Calculated properties

Calculations on methane (I-43m, no. 217) (at 0.5 GPa) with r2SCAN+D3(BJ) (remark: without LO-TO splitting) yield a highest optical phonon frequency at Γ of 3160 1/cm.

Calculations on AuNb (P4/mmm, no. 123) with HSE (remark: without LO-TO splitting) yield a highest optical phonon frequency at Γ of 178 1/cm.

Calculations on Al2ZnTa (I4/mmm, no. 139) with HSE12s (remark: without LO-TO splitting) yield a highest optical phonon frequency at Γ of 347 1/cm.

With SevenNet-l3i5 (machine-learned potential), we obtain for TaIrNi2 (P4/mmm) (remark: without LO-TO splitting) a highest optical phonon frequency at Γ of 230 1/cm.

Calculations on Fe4CuV5 (P4/mmm, no. 123) with SevenNet-l3i5 (machine-learned potential) (remark: doubtful: it relaxed to a cell whose proportions differ from the given one's by over 8%; without LO-TO splitting) yield a highest optical phonon frequency at Γ of 330 1/cm.

Calculations on PbMgS2 (Pmc21, no. 26) with SevenNet-l3i5 (machine-learned potential) (remark: without LO-TO splitting) yield a highest optical phonon frequency at Γ of 320 1/cm.

With r2SCAN+D3(BJ), we obtain for Na2H11PO8 (Pmn21, no. 31) (-1.5% uniaxial strain along [100]) (remark: without LO-TO splitting) a highest optical phonon frequency at Γ of 3593 1/cm.

Calculations on MoRu2Zn (Fm-3m) with AM05 (remark: without LO-TO splitting) yield a highest optical phonon frequency at Γ of 236 1/cm.

With EAM (force field), we obtain for Pt2Ta3 (I4/mmm, no. 139) (remark: doubtful: it relaxed to a cell whose proportions differ from the given one's by over 8%; without LO-TO splitting) a highest optical phonon frequency at Γ of 142 1/cm.

Calculations on C14H20AuF12N2O2 (P2/c) with SevenNet-l3i5+D3(BJ) (machine-learned potential) (remark: without LO-TO splitting) yield a highest optical phonon frequency at Γ of 3313 1/cm.

With rVV10, we obtain for C16H10ZnN4O2 (P-1, no. 2) (remark: without LO-TO splitting) a highest optical phonon frequency at Γ of 3123 1/cm.

Calculations on SnHBr3 (P63, no. 173) with r2SCAN+D3(BJ) (remark: without LO-TO splitting) yield a highest optical phonon frequency at Γ of 1986 1/cm.

Calculations on Co2MgCa2 (Immm, no. 71) with HSE (remark: doubtful: the run may have ended in a false, metastable or unconverged electronic or spin state; without LO-TO splitting) yield a highest optical phonon frequency at Γ of 241 1/cm.

Calculations on ZrNiSi (P-62m) with PET-OMat-S (machine-learned potential) (remark: without LO-TO splitting) yield a highest optical phonon frequency at Γ of 410 1/cm.

Calculations on Al3Pt4MgCa2 (P-4m2, no. 115) with MACE-MPA-0 (machine-learned potential) (remark: without LO-TO splitting) yield a highest optical phonon frequency at Γ of 321 1/cm.

Calculations on PdPtCoFe (Pmmm, no. 47) with GGA-PBEsol (remark: without LO-TO splitting) yield a highest optical phonon frequency at Γ of 231 1/cm.